Computed values

BEEF-vdW run on tetragonal Sr4Zn (101) surface (I4/m, #87), 11.2 Å film (remark: doubtful: it includes the strain energy of another functional's geometry) finished: specific surface energy = 0.5 J m⁻²